Crystal & Symmetry & Case & Method & Remark & Result \\
\hline
TaVCN & P3m1 & - & LDA & - & DOS near E$_F$ (about ±0.4 eV) 0.607 states/eV per atom \\
Ag2CuAl & P4/mmm & - & LDA & - & DOS near E$_F$ (about ±0.4 eV) 0.284 states/eV per atom \\
BaSrTaSnO$_6$ & P4mm & SL with (m, n) = (1, 1) & r²SCAN & - & DOS near E$_F$ (about ±0.4 eV) 0.242 states/eV per atom \\
CoAg & P-6m2 & - & GGA-PBE & - & DOS near E$_F$ (about ±0.4 eV) 1.060 states/eV per atom; spin polarization near E$_F$ -71.81 %; largest single-site spin moment (m$_{max}$) 1.830 μB \\
YNi$_2$ & Fd-3m & - & rSCAN & - & DOS near E$_F$ (about ±0.4 eV) 0.617 states/eV per atom \\
TaMoAs$_2$ & P2$_1$/m & - & GGA-PBE & - & DOS near E$_F$ (about ±0.4 eV) 0.557 states/eV per atom \\
Co$_4$Mn$_2$TiSb & P4/mmm & SL with (m, n) = (1, 1) & GGA-PBE & - & DOS near E$_F$ (about ±0.4 eV) 0.415 states/eV per atom; spin polarization near E$_F$ 29.42 %; largest single-site spin moment (m$_{max}$) 3.459 μB \\
SrPd$_2$AsSb & I4mm & - & GGA-PBE & - & DOS near E$_F$ (about ±0.4 eV) 0.421 states/eV per atom \\
ordered Hf$_{0.5}$Zr$_{0.5}$N & C2/m & - & WC & - & DOS near E$_F$ (about ±0.4 eV) 0.303 states/eV per atom \\
Sb3AlAs2P2 & Pmm2 & 1 + 1 superlattice & TPSS & - & DOS near E$_F$ (about ±0.4 eV) 0.208 states/eV per atom \\
ordered AgGaSe$_{0.5}$S$_{0.5}$Te & P3m1 & SL with (m, n) = (1, 1) & GGA-PBE & - & DOS near E$_F$ (about ±0.4 eV) 0.369 states/eV per atom \\
ordered PtSSe$_{0.5}$Te$_{0.5}$ & Pm & - & LDA & - & DOS near E$_F$ (about ±0.4 eV) 0.237 states/eV per atom \\
Pt2NiPdGe4 & Pm & 1 + 1 superlattice & GGA-PBEsol & - & DOS near E$_F$ (about ±0.4 eV) 0.311 states/eV per atom \\
HfZr3N4 & Cmmm & - & GGA-PBEsol & - & DOS near E$_F$ (about ±0.4 eV) 0.322 states/eV per atom \\
Ta$_2$PSbS$_2$ & Cm & - & revPBE & doubtful: the average over energy may be far from the value at the Fermi level itself, and can even change the other way & DOS near E$_F$ (about ±0.4 eV) 0.353 states/eV per atom \\
MoTaS$_4$ & P-6m2 & - & PBE+D3(BJ) & - & DOS near E$_F$ (about ±0.4 eV) 0.327 states/eV per atom \\